{"compound": "orthorhombic IrSi₂", "space_group": "Pnnm, orthorhombic", "method": "r²SCAN", "volume per atom [Å³ per atom]": 15.6}